DFT results

gas-phase reaction AsHCl2 → AsCl2 + H by a collision-limit estimate on r2SCAN-D4//PBE0-D3(BJ) (remark: not checked against measurements) → log10 of an upper bound on the high-pressure rate constant in s⁻¹ (200 °C) -12.7, log10 of an upper bound on the high-pressure rate constant in s⁻¹ (300 °C) -7.6, log10 of an upper bound on the high-pressure rate constant in s⁻¹ (400 °C) -4.0
gas-phase reaction HfF4(NMe3) → HfF4 + NMe3 by a collision-limit estimate on PBE0-D3(BJ) (remark: not checked against measurements) → log10 of an upper bound on the high-pressure rate constant in s⁻¹ (200 °C) 6.5, log10 of an upper bound on the high-pressure rate constant in s⁻¹ (300 °C) 8.6, log10 of an upper bound on the high-pressure rate constant in s⁻¹ (400 °C) 10.0
gas-phase reaction Si(NMe2)3(SH) → Si(NMe2)3 + SH by a collision-limit estimate on CCSD(T)//PBE0-D3(BJ) (remark: not checked against measurements) → log10 of an upper bound on the high-pressure rate constant in s⁻¹ (200 °C) -25.1, log10 of an upper bound on the high-pressure rate constant in s⁻¹ (300 °C) -17.5, log10 of an upper bound on the high-pressure rate constant in s⁻¹ (400 °C) -12.2
gas-phase reaction WCl4(OiPr)2 → WCl4(OiPr) + OiPr by a collision-limit estimate on PBE0-D3(BJ) (remark: not checked against measurements) → log10 of an upper bound on the high-pressure rate constant in s⁻¹ (200 °C) -9.4, log10 of an upper bound on the high-pressure rate constant in s⁻¹ (300 °C) -4.1, log10 of an upper bound on the high-pressure rate constant in s⁻¹ (400 °C) -0.3
gas-phase reaction BBr2 → BBr + Br by a collision-limit estimate on CCSD(T)//PBE0-D3(BJ) (remark: not checked against measurements) → log10 of an upper bound on the high-pressure rate constant in s⁻¹ (200 °C) -13.1, log10 of an upper bound on the high-pressure rate constant in s⁻¹ (300 °C) -8.1, log10 of an upper bound on the high-pressure rate constant in s⁻¹ (400 °C) -4.7
the gas-phase reaction AlMe2Cl(OH2) → AlMe2Cl + H2O by a collision-limit estimate on r2SCAN-D4//PBE0-D3(BJ) (remark: not checked against measurements) → log10 of an upper bound on the high-pressure rate constant in s⁻¹ (200 °C) 7.8, log10 of an upper bound on the high-pressure rate constant in s⁻¹ (300 °C) 9.3, log10 of an upper bound on the high-pressure rate constant in s⁻¹ (400 °C) 10.3
the gas-phase reaction SeHCl → SeH + Cl by a collision-limit estimate on r2SCAN-D4//PBE0-D3(BJ) (remark: not checked against measurements) → log10 of an upper bound on the high-pressure rate constant in s⁻¹ (200 °C) -12.1, log10 of an upper bound on the high-pressure rate constant in s⁻¹ (300 °C) -7.3, log10 of an upper bound on the high-pressure rate constant in s⁻¹ (400 °C) -3.9
gas-phase reaction P(iPr)Cl2 → PCl2 + iPr by a collision-limit estimate on ωB97M-V//PBE0-D3(BJ) (remark: not checked against measurements) → log10 of an upper bound on the high-pressure rate constant in s⁻¹ (200 °C) -11.0, log10 of an upper bound on the high-pressure rate constant in s⁻¹ (300 °C) -5.7, log10 of an upper bound on the high-pressure rate constant in s⁻¹ (400 °C) -1.9
gas-phase reaction InMe(OMe)2 → In(OMe)2 + Me by a collision-limit estimate on ωB97M(2)//PBE0-D3(BJ) (remark: not checked against measurements) → log10 of an upper bound on the high-pressure rate constant in s⁻¹ (200 °C) -11.7, log10 of an upper bound on the high-pressure rate constant in s⁻¹ (300 °C) -6.7, log10 of an upper bound on the high-pressure rate constant in s⁻¹ (400 °C) -3.1
gas-phase reaction W(NtBu)2Me2 → W(NtBu)2Me + Me by a collision-limit estimate on r2SCAN-D4//PBE0-D3(BJ) (remark: not checked against measurements) → log10 of an upper bound on the high-pressure rate constant in s⁻¹ (200 °C) -15.8, log10 of an upper bound on the high-pressure rate constant in s⁻¹ (300 °C) -9.8, log10 of an upper bound on the high-pressure rate constant in s⁻¹ (400 °C) -5.6
gas-phase reaction SiH(OMe)3 → SiH(OMe)2 + OMe by a collision-limit estimate on ωB97M(2)//PBE0-D3(BJ) (remark: not checked against measurements) → log10 of an upper bound on the high-pressure rate constant in s⁻¹ (200 °C) -37.0, log10 of an upper bound on the high-pressure rate constant in s⁻¹ (300 °C) -27.2, log10 of an upper bound on the high-pressure rate constant in s⁻¹ (400 °C) -20.3
gas-phase reaction CuCl(NCMe) → CuCl + MeCN, NCMe: acetonitrile by a collision-limit estimate on CCSD(T)//PBE0-D3(BJ) (remark: not checked against measurements) → log10 of an upper bound on the high-pressure rate constant in s⁻¹ (200 °C) -3.0, log10 of an upper bound on the high-pressure rate constant in s⁻¹ (300 °C) 0.6, log10 of an upper bound on the high-pressure rate constant in s⁻¹ (400 °C) 3.1
gas-phase reaction S(OH) → S + OH by a collision-limit estimate on ωB97M(2)//PBE0-D3(BJ) (remark: not checked against measurements) → log10 of an upper bound on the high-pressure rate constant in s⁻¹ (200 °C) -19.5, log10 of an upper bound on the high-pressure rate constant in s⁻¹ (300 °C) -13.3, log10 of an upper bound on the high-pressure rate constant in s⁻¹ (400 °C) -9.0
gas-phase reaction Rh(iPr-amd)(cod) → Rh(cod) + iPr-amd, cod: 1,5-cyclooctadiene, iPr-amd: N,N'-diisopropylacetamidinato by a collision-limit estimate on PBE0-D3(BJ) (remark: not checked against measurements) → log10 of an upper bound on the high-pressure rate constant in s⁻¹ (200 °C) -19.0, log10 of an upper bound on the high-pressure rate constant in s⁻¹ (300 °C) -11.9, log10 of an upper bound on the high-pressure rate constant in s⁻¹ (400 °C) -6.9
gas-phase reaction Pb(OEt)4 → Pb(OEt)3 + OEt by a collision-limit estimate on ωB97M(2)//PBE0-D3(BJ) (remark: not checked against measurements) → log10 of an upper bound on the high-pressure rate constant in s⁻¹ (200 °C) -1.5, log10 of an upper bound on the high-pressure rate constant in s⁻¹ (300 °C) 2.4, log10 of an upper bound on the high-pressure rate constant in s⁻¹ (400 °C) 5.2
gas-phase reaction TaPhF4 → TaF4 + Ph by a collision-limit estimate on ωB97M(2)//PBE0-D3(BJ) (remark: not checked against measurements) → log10 of an upper bound on the high-pressure rate constant in s⁻¹ (200 °C) -18.5, log10 of an upper bound on the high-pressure rate constant in s⁻¹ (300 °C) -11.8, log10 of an upper bound on the high-pressure rate constant in s⁻¹ (400 °C) -7.1
gas-phase reaction [Ba(NEt2)2]2 → 2 Ba(NEt2)2 by a collision-limit estimate on ωB97M-V//PBE0-D3(BJ) (remark: not checked against measurements) → log10 of an upper bound on the high-pressure rate constant in s⁻¹ (200 °C) -0.9, log10 of an upper bound on the high-pressure rate constant in s⁻¹ (300 °C) 3.0, log10 of an upper bound on the high-pressure rate constant in s⁻¹ (400 °C) 5.8
gas-phase reaction Rh(thd)(cod) → Rh(cod) + thd, cod: 1,5-cyclooctadiene, thd: 2,2,6,6-tetramethyl-3,5-heptanedionato by a collision-limit estimate on ωB97M(2)//PBE0-D3(BJ) (remark: not checked against measurements) → log10 of an upper bound on the high-pressure rate constant in s⁻¹ (200 °C) -28.2, log10 of an upper bound on the high-pressure rate constant in s⁻¹ (300 °C) -19.3, log10 of an upper bound on the high-pressure rate constant in s⁻¹ (400 °C) -13.1
gas-phase reaction LaEt3 → LaEt2 + Et by a collision-limit estimate on ωB97M-V//PBE0-D3(BJ) (remark: not checked against measurements) → log10 of an upper bound on the high-pressure rate constant in s⁻¹ (200 °C) -9.9, log10 of an upper bound on the high-pressure rate constant in s⁻¹ (300 °C) -4.7, log10 of an upper bound on the high-pressure rate constant in s⁻¹ (400 °C) -1.0
the gas-phase reaction Sn(NMe2) → Sn + NMe2 by a collision-limit estimate on CCSD(T)//PBE0-D3(BJ) (remark: not checked against measurements; spin-orbit coupling is treated only roughly) → log10 of an upper bound on the high-pressure rate constant in s⁻¹ (200 °C) -9.8, log10 of an upper bound on the high-pressure rate constant in s⁻¹ (300 °C) -5.3, log10 of an upper bound on the high-pressure rate constant in s⁻¹ (400 °C) -2.2
gas-phase reaction CuCp(CO) → CuCp + CO by a collision-limit estimate on ωB97M-V//PBE0-D3(BJ) (remark: not checked against measurements; unsure, as CCSD(T) disagrees) → log10 of an upper bound on the high-pressure rate constant in s⁻¹ (200 °C) -1.1, log10 of an upper bound on the high-pressure rate constant in s⁻¹ (300 °C) 2.2, log10 of an upper bound on the high-pressure rate constant in s⁻¹ (400 °C) 4.6
gas-phase reaction FeCpMe(CO)2 → FeCp(CO)2 + Me by a collision-limit estimate on ωB97M-V//PBE0-D3(BJ) (remark: not checked against measurements; unsure, as CCSD(T) disagrees) → log10 of an upper bound on the high-pressure rate constant in s⁻¹ (200 °C) -0.9, log10 of an upper bound on the high-pressure rate constant in s⁻¹ (300 °C) 2.5, log10 of an upper bound on the high-pressure rate constant in s⁻¹ (400 °C) 5.0
the gas-phase reaction W(OH)5 → W(OH)4 + OH by a collision-limit estimate on r2SCAN-D4//PBE0-D3(BJ) (remark: not checked against measurements) → log10 of an upper bound on the high-pressure rate constant in s⁻¹ (200 °C) -26.8, log10 of an upper bound on the high-pressure rate constant in s⁻¹ (300 °C) -19.0, log10 of an upper bound on the high-pressure rate constant in s⁻¹ (400 °C) -13.5
gas-phase reaction Mo(CF3)F5 → MoF5 + CF3 by a collision-limit estimate on ωB97M-V//PBE0-D3(BJ) (remark: not checked against measurements; at the collision or kT/h limit) → log10 of an upper bound on the high-pressure rate constant in s⁻¹ (400 °C) 13.1